First-principles data

Compound & Space group & Functional & Theoretical band gap [eV] \\
\hline
tantalum pentaiodide & #62 & HSE06 hybrid DFT & 1.66 \\
matlockite-type barium hydride bromide & - & G0W0 with spin-orbit coupling & 5.22 \\
ordered TlI$_{1.5}$Br$_{0.5}$ & #11 & r2SCAN+rVV10 & 1.44 \\
LiNbRhGa & F-43m & HSE06 hybrid DFT & 0.97 \\
O$_{9}$Pb$_{3}$TiZr$_{2}$ & #156 & HSE06 hybrid DFT & 4.02 \\
As$_{2}$Cd$_{2}$Sn & #164 & r2SCAN meta-GGA & 0.00 \\
As$_{4}$InLiSi$_{2}$ & #82 & r2SCANh & 1.81 \\
LiLuO$_{2}$ & #141 & HSE06 hybrid DFT & 5.89 \\